DFT results

PbGe8Si3 [P3m1] was studied in HSE, where its Voigt–Reuss–Hill shear modulus equals 49.66 GPa, its Young's modulus (Voigt–Reuss–Hill average) equals 120.6 GPa, its elastic stiffness constant C<sub>11</sub> equals 140.9 GPa, its elastic stiffness constant C<sub>12</sub> equals 39.60 GPa, its elastic stiffness constant C<sub>13</sub> equals 26.45 GPa and its elastic stiffness constant C<sub>33</sub> equals 166.7 GPa.
monoclinic GaCuO<sub>2</sub> [C2/m] was studied in r²SCAN, where its Voigt–Reuss–Hill shear modulus equals 64.91 GPa, its Young's modulus (Voigt–Reuss–Hill average) equals 173.2 GPa, its maximum zone-centre vibrational frequency of the computational cell equals 726.8 cm⁻¹, its isotropic Poisson ratio (VRH) equals 0.334, its polycrystalline P-wave velocity equals 6.459 km s⁻¹ and its aggregate shear-wave velocity V<sub>S</sub> equals 3.222 km s⁻¹.
tetragonal La<sub>2</sub>MgZnN [P4/mmm] was studied in PET-OMat-S (machine-learned potential), where its Voigt–Reuss–Hill shear modulus equals 37.61 GPa, its Young's modulus (Voigt–Reuss–Hill average) equals 93.92 GPa, its elastic stiffness constant C<sub>11</sub> equals 125.5 GPa, its elastic stiffness constant C<sub>12</sub> equals 31.00 GPa, its elastic stiffness constant C<sub>13</sub> equals 39.09 GPa and its elastic stiffness constant C<sub>33</sub> equals 94.15 GPa.
Within MACE-MPA-0 (machine-learned potential), BeAg2SnO4 [I-4] is found to have a Voigt–Reuss–Hill shear modulus of 17.40 GPa, a Young's modulus (Voigt–Reuss–Hill average) of 49.12 GPa, an elastic stiffness constant C<sub>11</sub> of 125.5 GPa, an elastic stiffness constant C<sub>12</sub> of 94.77 GPa, an elastic stiffness constant C<sub>13</sub> of 78.21 GPa and an elastic stiffness constant C<sub>33</sub> of 98.85 GPa.
PdNi2In [P4/mmm] was studied in MACE-MPA-0 (machine-learned potential), where its Voigt–Reuss–Hill shear modulus equals 58.25 GPa, its Young's modulus (Voigt–Reuss–Hill average) equals 153.4 GPa, its elastic stiffness constant C<sub>11</sub> equals 190.5 GPa, its elastic stiffness constant C<sub>12</sub> equals 118.3 GPa, its elastic stiffness constant C<sub>13</sub> equals 114.9 GPa and its elastic stiffness constant C<sub>33</sub> equals 177.8 GPa.
Hg₃STeSe [Cc, #9] was studied in Stillinger-Weber (force field), where its Voigt–Reuss–Hill shear modulus equals 18.08 GPa, its Young's modulus (Voigt–Reuss–Hill average) equals 48.64 GPa, its maximum zone-centre vibrational frequency of the computational cell equals 333.1 cm⁻¹, its mixing energy relative to Hg<sub>3</sub>SSe<sub>2</sub> and Hg<sub>3</sub>STe<sub>2</sub> in the Cc structure equals 3.150 meV atom⁻¹, its isotropic Poisson ratio (VRH) equals 0.345 and its polycrystalline P-wave velocity equals 3.076 km s⁻¹.
Within MACE-MPA-0+D3(BJ) (machine-learned potential), tetragonal K<sub>2</sub>Ca<sub>2</sub>BiAs [P4mm] is found to have a Voigt–Reuss–Hill shear modulus of 13.15 GPa, a Young's modulus (Voigt–Reuss–Hill average) of 33.92 GPa, an elastic stiffness constant C<sub>11</sub> of 50.95 GPa, an elastic stiffness constant C<sub>12</sub> of 12.92 GPa, an elastic stiffness constant C<sub>13</sub> of 18.42 GPa and an elastic stiffness constant C<sub>33</sub> of 40.46 GPa.
Within MACE-MPA-0 (machine-learned potential), orthorhombic NaLi<sub>2</sub>Zr<sub>3</sub>Rh<sub>3</sub>Sn<sub>3</sub> [Imm2] is found to have a Voigt–Reuss–Hill shear modulus of 58.38 GPa, a Young's modulus (Voigt–Reuss–Hill average) of 151.6 GPa, a maximum zone-centre vibrational frequency of the computational cell of 421.6 cm⁻¹, a mixing energy relative to LiZrRhSn and NaZrRhSn in the F-43m structure of 5.505 meV atom⁻¹, an isotropic Poisson ratio (VRH) of 0.298 and a polycrystalline P-wave velocity of 5.089 km s⁻¹.
Within PET-OMat-S+D3(BJ) (machine-learned potential), orthorhombic InAl<sub>5</sub>P<sub>6</sub> [C222] is found to have a Voigt–Reuss–Hill shear modulus of 44.00 GPa, a Young's modulus (Voigt–Reuss–Hill average) of 112.3 GPa, an isotropic Poisson ratio (VRH) of 0.276, a Vickers hardness predicted by an empirical model of 6.644 GPa, a polycrystalline P-wave velocity of 7.040 km s⁻¹ and an aggregate shear-wave velocity V<sub>S</sub> of 3.917 km s⁻¹.
Within PET-OMat-S (machine-learned potential), cubic ScRhFeCd [F-43m] is found to have a Voigt–Reuss–Hill shear modulus of 23.20 GPa, a Young's modulus (Voigt–Reuss–Hill average) of 65.31 GPa, an elastic stiffness constant C<sub>11</sub> of 123.4 GPa, an elastic stiffness constant C<sub>12</sub> of 114.7 GPa, an elastic stiffness constant C<sub>44</sub> of 58.11 GPa and an isotropic Poisson ratio (VRH) of 0.407.
BaSrGa4 [F-43m] was studied in MACE-MPA-0 (machine-learned potential), where its Voigt–Reuss–Hill shear modulus equals 23.52 GPa, its Young's modulus (Voigt–Reuss–Hill average) equals 57.34 GPa, its elastic stiffness constant C<sub>11</sub> equals 69.33 GPa, its elastic stiffness constant C<sub>12</sub> equals 16.29 GPa, its elastic stiffness constant C<sub>44</sub> equals 21.72 GPa and its isotropic Poisson ratio (VRH) equals 0.219.
Within PET-OMat-S (machine-learned potential), rhombohedral TiGe<sub>3</sub>C<sub>4</sub> [R3m] is found to have a Voigt–Reuss–Hill shear modulus of 93.69 GPa, a Young's modulus (Voigt–Reuss–Hill average) of 234.8 GPa, an elastic stiffness constant C<sub>11</sub> of 325.7 GPa, an elastic stiffness constant C<sub>12</sub> of 83.23 GPa, an elastic stiffness constant C<sub>13</sub> of 66.26 GPa and an elastic stiffness constant C<sub>33</sub> of 343.3 GPa.
trigonal Hf<sub>4</sub>Si<sub>2</sub>CN [P-3m1] was studied in PET-MAD-S 1.6 (machine-learned potential), where its Voigt–Reuss–Hill shear modulus equals 88.58 GPa, its Young's modulus (Voigt–Reuss–Hill average) equals 220.4 GPa, its elastic stiffness constant C<sub>11</sub> equals 242.2 GPa, its elastic stiffness constant C<sub>12</sub> equals 86.92 GPa, its elastic stiffness constant C<sub>13</sub> equals 107.6 GPa and its elastic stiffness constant C<sub>33</sub> equals 205.6 GPa.
trigonal Mg<sub>3</sub>STe<sub>2</sub> [P-3m1] was studied in PET-OMAD-S (machine-learned potential), where its Voigt–Reuss–Hill shear modulus equals 32.77 GPa, its Young's modulus (Voigt–Reuss–Hill average) equals 82.22 GPa, its elastic stiffness constant C<sub>11</sub> equals 94.24 GPa, its elastic stiffness constant C<sub>12</sub> equals 36.60 GPa, its elastic stiffness constant C<sub>13</sub> equals 35.39 GPa and its elastic stiffness constant C<sub>33</sub> equals 98.89 GPa.
Ga2AlB2N5 [Cm] was studied in MACE-MPA-0 (machine-learned potential), where its Voigt–Reuss–Hill shear modulus equals 120.6 GPa, its Young's modulus (Voigt–Reuss–Hill average) equals 304.4 GPa, its isotropic Poisson ratio (VRH) equals 0.262, its Vickers hardness predicted by an empirical model equals 18.21 GPa, its polycrystalline P-wave velocity equals 8.796 km s⁻¹ and its aggregate shear-wave velocity V<sub>S</sub> equals 4.998 km s⁻¹.
Within GGA-PBEsol, Ba2CaPbS4 [P2/m] is found to have a Voigt–Reuss–Hill shear modulus of 28.58 GPa, a Young's modulus (Voigt–Reuss–Hill average) of 72.58 GPa, an isotropic Poisson ratio (VRH) of 0.270, a polycrystalline P-wave velocity of 4.319 km s⁻¹ and an aggregate shear-wave velocity V<sub>S</sub> of 2.425 km s⁻¹.
Within MACE-MPA-0 (machine-learned potential), NaZnCl3 [R-3] is found to have a Voigt–Reuss–Hill shear modulus of 7.93 GPa, a Young's modulus (Voigt–Reuss–Hill average) of 21.78 GPa, an elastic stiffness constant C<sub>11</sub> of 49.44 GPa, an elastic stiffness constant C<sub>12</sub> of 27.24 GPa, an elastic stiffness constant C<sub>13</sub> of 16.76 GPa and an elastic stiffness constant C<sub>33</sub> of 41.84 GPa.
Within GGA-PBEsol, Ra2LaAsO6 [Fm-3m] is found to have a Voigt–Reuss–Hill shear modulus of 66.77 GPa, a Young's modulus (Voigt–Reuss–Hill average) of 172.1 GPa, an isotropic Poisson ratio (VRH) of 0.289, a polycrystalline P-wave velocity of 5.179 km s⁻¹ and an aggregate shear-wave velocity V<sub>S</sub> of 2.821 km s⁻¹.
orthorhombic BaSrPd<sub>2</sub>Ga<sub>2</sub>Sn<sub>4</sub> [Amm2] was studied in PET-OMat-S (machine-learned potential), where its Voigt–Reuss–Hill shear modulus equals 24.41 GPa, its Young's modulus (Voigt–Reuss–Hill average) equals 63.87 GPa, its isotropic Poisson ratio (VRH) equals 0.308, its polycrystalline P-wave velocity equals 3.586 km s⁻¹, its aggregate shear-wave velocity V<sub>S</sub> equals 1.888 km s⁻¹ and its elastic Debye temperature θ<sub>D</sub> equals 213.5 K.
Within PET-OMat-S (machine-learned potential), tetragonal LaRh<sub>2</sub>In<sub>2</sub>B [P4/mmm] is found to have a Voigt–Reuss–Hill shear modulus of 45.57 GPa, a Young's modulus (Voigt–Reuss–Hill average) of 119.5 GPa, an elastic stiffness constant C<sub>11</sub> of 207.8 GPa, an elastic stiffness constant C<sub>12</sub> of 67.09 GPa, an elastic stiffness constant C<sub>13</sub> of 67.99 GPa and an elastic stiffness constant C<sub>33</sub> of 140.8 GPa.
tetragonal Ta<sub>2</sub>CrRu [P4/mmm] was studied in SevenNet-0 (machine-learned potential), where its Voigt–Reuss–Hill shear modulus equals 50.33 GPa, its Young's modulus (Voigt–Reuss–Hill average) equals 141.7 GPa, its elastic stiffness constant C<sub>11</sub> equals 326.3 GPa, its elastic stiffness constant C<sub>12</sub> equals 221.7 GPa, its elastic stiffness constant C<sub>13</sub> equals 223.4 GPa and its elastic stiffness constant C<sub>33</sub> equals 320.3 GPa.
Within PET-OMAD-S (machine-learned potential), tetragonal SrMgRh<sub>2</sub>N<sub>2</sub> [P4/mmm] is found to have a Voigt–Reuss–Hill shear modulus of 47.14 GPa, a Young's modulus (Voigt–Reuss–Hill average) of 124.0 GPa, an elastic stiffness constant C<sub>11</sub> of 155.7 GPa, an elastic stiffness constant C<sub>12</sub> of 28.35 GPa, an elastic stiffness constant C<sub>13</sub> of 54.59 GPa and an elastic stiffness constant C<sub>33</sub> of 616.4 GPa.
La7Al [Fm-3m] was studied in SevenNet-0 (machine-learned potential), where its Voigt–Reuss–Hill shear modulus equals 6.86 GPa, its Young's modulus (Voigt–Reuss–Hill average) equals 18.95 GPa, its elastic stiffness constant C<sub>11</sub> equals 34.68 GPa, its elastic stiffness constant C<sub>12</sub> equals 22.63 GPa, its elastic stiffness constant C<sub>44</sub> equals 7.47 GPa and its isotropic Poisson ratio (VRH) equals 0.382.
Within MACE-MPA-0 (machine-learned potential), orthorhombic Mg<sub>5</sub>TiAl<sub>2</sub> [C222] is found to have a Voigt–Reuss–Hill shear modulus of 25.15 GPa, a Young's modulus (Voigt–Reuss–Hill average) of 65.47 GPa, a maximum zone-centre vibrational frequency of the computational cell of 267.9 cm⁻¹, a mixing energy relative to Ti<sub>3</sub>Al and Mg<sub>3</sub>Al in the I4/mmm structure of 55.14 meV atom⁻¹, an isotropic Poisson ratio (VRH) of 0.302 and a polycrystalline P-wave velocity of 6.166 km s⁻¹.
SrGaP [P3m1] was studied in PET-OMat-S+D3(BJ) (machine-learned potential), where its Voigt–Reuss–Hill shear modulus equals 33.05 GPa, its Young's modulus (Voigt–Reuss–Hill average) equals 80.04 GPa, its elastic stiffness constant C<sub>11</sub> equals 97.19 GPa, its elastic stiffness constant C<sub>12</sub> equals 28.72 GPa, its elastic stiffness constant C<sub>13</sub> equals 25.19 GPa and its elastic stiffness constant C<sub>33</sub> equals 69.04 GPa.
Sr3CaCl4Br4 [Cm] was studied in SevenNet-l3i5 (machine-learned potential), where its Voigt–Reuss–Hill shear modulus equals 8.81 GPa, its Young's modulus (Voigt–Reuss–Hill average) equals 22.96 GPa, its maximum zone-centre vibrational frequency of the computational cell equals 200.1 cm⁻¹, its mixing energy relative to SrClBr and CaClBr in the P21/m structure equals 2.842 meV atom⁻¹, its isotropic Poisson ratio (VRH) equals 0.303 and its polycrystalline P-wave velocity equals 3.121 km s⁻¹.
Within r²SCAN, ZrAuLi [I4mm] is found to have a Voigt–Reuss–Hill shear modulus of 22.88 GPa, a Young's modulus (Voigt–Reuss–Hill average) of 63.52 GPa, an elastic stiffness constant C<sub>11</sub> of 98.17 GPa, an elastic stiffness constant C<sub>12</sub> of 91.25 GPa, an elastic stiffness constant C<sub>13</sub> of 83.84 GPa and an elastic stiffness constant C<sub>33</sub> of 153.9 GPa.
monoclinic GaAlS<sub>2</sub>Se [Cm] was studied in PET-OMAD-S (machine-learned potential), where its Voigt–Reuss–Hill shear modulus equals 18.25 GPa, its Young's modulus (Voigt–Reuss–Hill average) equals 45.69 GPa, its isotropic Poisson ratio (VRH) equals 0.252, its polycrystalline P-wave velocity equals 3.936 km s⁻¹, its aggregate shear-wave velocity V<sub>S</sub> equals 2.267 km s⁻¹ and its elastic Debye temperature θ<sub>D</sub> equals 265.7 K.
Within PET-OMat-S (machine-learned potential), tetragonal Ta<sub>3</sub>TiV<sub>2</sub>C<sub>6</sub> [P4mm] is found to have a Voigt–Reuss–Hill shear modulus of 182.6 GPa, a Young's modulus (Voigt–Reuss–Hill average) of 453.3 GPa, an elastic stiffness constant C<sub>11</sub> of 532.7 GPa, an elastic stiffness constant C<sub>12</sub> of 212.9 GPa, an elastic stiffness constant C<sub>13</sub> of 134.9 GPa and an elastic stiffness constant C<sub>33</sub> of 597.3 GPa.
Within GAM, tetragonal KBe<sub>4</sub>As<sub>3</sub> [P4/mmm] is found to have a Voigt–Reuss–Hill shear modulus of 25.55 GPa, a Young's modulus (Voigt–Reuss–Hill average) of 64.11 GPa, an elastic stiffness constant C<sub>11</sub> of 133.4 GPa, an elastic stiffness constant C<sub>12</sub> of -3.43 GPa and an elastic stiffness constant C<sub>13</sub> of 18.22 GPa.
Mg₂LaYZn₄In₂ [C222] was studied in PET-OMat-S (machine-learned potential), where its Voigt–Reuss–Hill shear modulus equals 24.77 GPa, its Young's modulus (Voigt–Reuss–Hill average) equals 64.93 GPa, its maximum zone-centre vibrational frequency of the computational cell equals 252.5 cm⁻¹, its mixing energy relative to MgLaZn<sub>2</sub>In and MgYZn<sub>2</sub>In in the I-4m2 structure equals 0.621 meV atom⁻¹, its isotropic Poisson ratio (VRH) equals 0.310 and its polycrystalline P-wave velocity equals 3.952 km s⁻¹.
tetragonal CdHg<sub>2</sub>ZnTe<sub>4</sub> [P-4m2] was studied in GGA-PBEsol, where its Voigt–Reuss–Hill shear modulus equals 15.51 GPa, its Young's modulus (Voigt–Reuss–Hill average) equals 41.57 GPa, its elastic stiffness constant C<sub>11</sub> equals 67.72 GPa, its elastic stiffness constant C<sub>12</sub> equals 25.21 GPa, its elastic stiffness constant C<sub>13</sub> equals 37.04 GPa and its elastic stiffness constant C<sub>33</sub> equals 56.07 GPa.